Computed values

According to PBE, hexagonal boron nitride with substitutional carbon at B(0,0), B(1,0), B(1,1), N(0,-1), N(0,0) and N(1,1), oxygen at N(2,1) and beryllium at B(1,-1) under an applied strain of (+1%, 0%) has a ZPL energy of 2.189 eV, a Huang–Rhys vibronic coupling parameter S of 0.852, a dipole moment change on excitation of 3.35 D and a triplet energy ET of 2.04 eV.